AgPdLa$_{2}$ (Amm2) by r2SCAN -> interband ε$_{2}$ at 3 eV 9.5, interband ε$_{2}$ at 5 eV 5.5
SnSc$_{2}$O$_{2}$ (I4/mmm) by r2SCAN -> interband ε$_{2}$ at 0.5 eV 3.3, interband ε$_{2}$ at 0.75 eV 1.3, interband ε$_{2}$ at 1 eV 0.71, interband ε$_{2}$ at 1.25 eV 0.46, interband ε$_{2}$ at 1.5 eV 0.57, interband ε$_{2}$ at 2 eV 4.8
AuCoSc$_{2}$ (P4/mmm) by r2SCAN -> interband ε$_{2}$ at 3 eV 11, interband ε$_{2}$ at 5 eV 5.5
Zn$_{6}$Au$_{3}$Ca$_{2}$ (P$\bar{6}$2m) by r2SCAN -> interband ε$_{2}$ at 0.5 eV 155, interband ε$_{2}$ at 0.75 eV 80, interband ε$_{2}$ at 1 eV 48, interband ε$_{2}$ at 1.25 eV 29, interband ε$_{2}$ at 1.5 eV 24, interband ε$_{2}$ at 2 eV 14
CaCu3Ir4O12 (Im-3) by r2SCAN -> interband ε$_{2}$ at 3 eV 6.9, interband ε$_{2}$ at 5 eV 5.3
InIr$_{2}$Sr$_{2}$ (C2/c) by r2SCAN -> interband ε$_{2}$ at 0.5 eV 27, interband ε$_{2}$ at 0.75 eV 23, interband ε$_{2}$ at 1 eV 21, interband ε$_{2}$ at 1.25 eV 18, interband ε$_{2}$ at 1.5 eV 17, interband ε$_{2}$ at 2 eV 17
SrRh4As2 (P42/mnm) by r2SCAN -> interband ε$_{2}$ at 3 eV 10, interband ε$_{2}$ at 5 eV 5.9
Zr$_{3}$O (P6$_{3}$22) by r2SCAN -> interband ε$_{2}$ at 3 eV 14, interband ε$_{2}$ at 5 eV 8.0
Y$_{2}$LaP (R$\bar{3}$m) by r²SCAN+rVV10 -> interband ε$_{2}$ at 3 eV 7.3, interband ε$_{2}$ at 5 eV 4.7
HgCs$_{2}$TeBr$_{6}$ (Fm$\bar{3}$m) by r²SCAN+rVV10 -> interband ε$_{2}$ at 3 eV 2.7, interband ε$_{2}$ at 5 eV 1.2
Ti2Pd3Zn (P4mm) by r2SCAN -> interband ε$_{2}$ at 0.5 eV 23, interband ε$_{2}$ at 0.75 eV 29, interband ε$_{2}$ at 1 eV 30, interband ε$_{2}$ at 1.25 eV 22, interband ε$_{2}$ at 1.5 eV 24, interband ε$_{2}$ at 2 eV 17
Co$_{3}$ZrB (Pm$\bar{3}$m) by r2SCAN -> interband ε$_{2}$ at 3 eV 17, interband ε$_{2}$ at 5 eV 8.8
NbV2Rh3 (P4/mmm) by r2SCAN -> interband ε$_{2}$ at 0.5 eV 86, interband ε$_{2}$ at 0.75 eV 46, interband ε$_{2}$ at 1 eV 39, interband ε$_{2}$ at 1.25 eV 40, interband ε$_{2}$ at 1.5 eV 40, interband ε$_{2}$ at 2 eV 39
MgYLa$_{2}$O (P4/mmm) by r²SCAN+rVV10 -> interband ε$_{2}$ at 0.5 eV 34, interband ε$_{2}$ at 0.75 eV 26, interband ε$_{2}$ at 1 eV 21, interband ε$_{2}$ at 1.25 eV 23, interband ε$_{2}$ at 1.5 eV 21, interband ε$_{2}$ at 2 eV 21
Ca2YSnO (P4/mmm) by r2SCAN -> interband ε$_{2}$ at 3 eV 12, interband ε$_{2}$ at 5 eV 6.5
GaZr$_{4}$Ge$_{3}$ (Pm) by r2SCAN -> interband ε$_{2}$ at 0.5 eV 36, interband ε$_{2}$ at 0.75 eV 32, interband ε$_{2}$ at 1 eV 31, interband ε$_{2}$ at 1.25 eV 26, interband ε$_{2}$ at 1.5 eV 23, interband ε$_{2}$ at 2 eV 17